Crystal & System & Functional & Remark & Result \\
\hline
Hf at the Mo(110)/β-Si$_{3}$N$_{4}$(0001) coincidence interface & areal solute density 1/1.05 nm⁻², commensurate 15:2 surface cells, θ = 19.5°, ε(Si$_{3}$N$_{4}$) = 3.6%, 1.5% & RPBE & the same calculation in r2SCAN missed its lab check; an idealized interface, with no sites tried inside the Si3N4; the fracture surfaces are metastable & Rice-Wang change in work of separation per solute atom, solute on the Mo fracture surface (negative if embrittling) 0.44 eV \\
Si_Ni substitution at the metastable configuration of the coincidence-site-lattice interface between NiAl(110) and N-terminated wurtzite AlN(000-1) & areal solute density 1/0.93 nm⁻², commensurate 8:11 surface cells, θ = 12.4°, ε(AlN) = 3.7%, -2.7% & DFT-PBEsol & the same calculation in r2SCAN missed its lab check; an idealized interface, with no sites tried inside the AlN; the clean interface may be only metastable; the conductor would break within itself first; the fracture surfaces are metastable & Δ(2γ_int) per solute atom in the Rice-Wang model, solute on the NiAl fracture surface (negative = embrittling) -0.62 eV \\
Cu at the Ir(111)/TiN(001) coincidence interface & areal solute density 1/1.02 nm⁻², commensurate 16:11 surface cells, θ = 4.3°, ε(TiN) = 3.6%, 0.3% & DFT-PBEsol & the same calculation in r2SCAN missed its lab check; an idealized interface, with no sites tried inside the TiN & Rice-Wang change in work of separation per solute atom, solute on the Ir fracture surface (negative if embrittling) 0.01 eV \\
W at the Cu/TiN coincidence phase boundary with (111) planes facing each other and N-terminated TiN & areal solute density 1/0.66 nm⁻², commensurate 4:3 surface cells, θ = 30°, ε(TiN) = -2.4%, -2.4% & RPBE & the same calculation in r2SCAN missed its lab check; an idealized interface, with no sites tried inside the TiN; the two sides sheared, so it depends on the coverage & Rice-Wang change in work of separation per solute atom, solute on the Cu fracture surface (negative if embrittling) 2.01 eV \\
W-for-Si substitutional defect at the coincidence heterointerface between C54 TiSi$_{2}$(001) and two stacked graphene sheets & 1 solute/0.59 nm², 1:4 surface cells, twisted by 0.1°, graphene strained by -2.8% and -3.4% in plane, shortest axis a and longest c & RPBE+D4 & the same calculation in r2SCAN missed its lab check; an idealized interface, with no sites tried inside the graphene; may depend strongly on the coverage; the fracture surfaces are metastable & Δ(2γ_int) per solute atom in the Rice-Wang model, solute on the TiSi$_{2}$ fracture surface (negative = embrittling) -0.20 eV \\
Al occupying Si sites at the coincidence-lattice interface of tetragonal WSi$_{2}$(110) against N-terminated TiN(111) & areal solute density 1/0.71 nm⁻², commensurate 4:9 surface cells, θ = 0.2°, ε(TiN) = 1.2%, 0.4% & DFT-PBEsol & the same calculation in r2SCAN missed its lab check; an idealized interface, with no sites tried inside the TiN; the fracture surfaces are metastable & Δ(2γ_int) per solute atom in the Rice-Wang model, solute on the TiN fracture surface (negative = embrittling) -0.51 eV \\
W at the coincidence interface of Rh(111) with N-terminated WC-type TaN(0001) & one solute atom per 1.00 nm², matched at 16:13 surface cells, rotated by 13.9°, TaN strained by 1.5% and 1.5% & DFT-r2SCAN & this method missed its lab check; an idealized interface, with no sites tried inside the TaN; the host has moments that may be an artifact; may not be fully relaxed; the fracture surfaces are metastable & Δ(2γ_int) per solute atom in the Rice-Wang model, solute on the TaN fracture surface (negative = embrittling) 1.17 eV; solute-induced change in the work of separation per unit area, with the solute left on the TaN fracture surface 0.19 J/m2 \\
substitutional Sn on the Al site at the Σ3 (111)[1-10] symmetric tilt grain boundary of CsCl-type RhAl & solute coverage of one atom per 0.61 nm² & RPBE & not checked against measurements; the fracture surfaces are metastable & change in Griffith work of interfacial separation per solute atom (Rice-Wang, negative if embrittling), solute at the energetically preferred site on either fracture surface -2.02 eV \\
H solute at the Σ5(210)[001] STGB in fcc Au & solute coverage of one atom per 0.76 nm² & DFT-PBEsol & only its sign in r2SCAN was checked against measurements & change in Griffith work of interfacial separation per solute atom (Rice-Wang, negative if embrittling), solute at the energetically preferred site on either fracture surface -0.55 eV \\
Cu substituting for Si at the tetragonal WSi$_{2}$(110)/Ta-terminated WC-type TaN(0001) coincidence interface & areal solute density 1/0.71 nm⁻², commensurate 4:9 surface cells, θ = 0.2°, ε(TaN) = 3.1%, 2.3% & DFT-r2SCAN & this method missed its lab check; an idealized interface, with no sites tried inside the TaN; the host has moments that may be an artifact; the conductor would break within itself first & Δ(2γ_int) per solute atom in the Rice-Wang model, solute on the TaN fracture surface (negative = embrittling) 0.79 eV; solute-induced change in the work of separation per unit area, with the solute left on the TaN fracture surface 0.18 J/m2 \\
Si at the coincidence interface of Rh(111) with Ti(0001) & one solute atom per 1.00 nm², matched at 16:13 surface cells, rotated by 13.9°, Ti strained by 1.6% and 1.6% & RPBE & the same calculation in r2SCAN missed its lab check; an idealized interface, with no sites tried inside the Ti; a lower structure may exist; the conductor would break within itself first & Rice-Wang change in work of separation per solute atom, solute on the Ti fracture surface (negative if embrittling) 0.95 eV \\
Sb at the Mo(110)/TiN(001) coincidence interface & areal solute density 1/0.84 nm⁻², commensurate 12:10 surface cells, θ = 26.2°, ε(TiN) = -1.9%, -4.1% & RPBE & the same calculation in r2SCAN missed its lab check; an idealized interface, with no sites tried inside the TiN; the fracture surfaces are metastable & Δ(2γ_int) per solute atom in the Rice-Wang model, solute on the TiN fracture surface (negative = embrittling) 0.53 eV \\